{"compound": "CuSnTe2", "space_group": "R-3m", "method": "DFT (r2SCAN)", "theoretical band-gap energy [eV]": 0.00}
{"compound": "Al7As5Sb2", "space_group": "R3m", "system": "at 3 GPa", "method": "HISS", "theoretical band-gap energy [eV]": 1.18}
{"compound": "AgZnAsO4", "space_group": "I-4", "method": "DFT (r2SCAN)", "theoretical band-gap energy [eV]": 1.49}
{"compound": "GaAlNP", "space_group": "P3m1", "system": "at 4.5 gigapascals", "method": "DFT (LDA)", "theoretical band-gap energy [eV]": 0.00}
{"compound": "KCdSbCl6", "space_group": "P312", "method": "HISS+SOC", "theoretical band-gap energy [eV]": 4.39}
{"compound": "Ti2Ir2BiSb", "space_group": "P-4m2", "system": "lattice fixed to that of Hf2Ir2BiSb", "method": "SCAN+rVV10", "theoretical band-gap energy [eV]": 1.05}
{"compound": "SbSeO", "space_group": "I4/mmm", "method": "M06-SX", "theoretical band-gap energy [eV]": 0.71}
{"compound": "GaAlBSbP2", "space_group": "C2", "method": "evGW@r2SCAN", "theoretical band-gap energy [eV]": 1.01}